Calculated properties

[r2SCAN meta-GGA] Ge23Se (P1), close pair: calculated widest gap near the Fermi level = 0.319 eV, calculated gap between filled and empty levels = 0.000 eV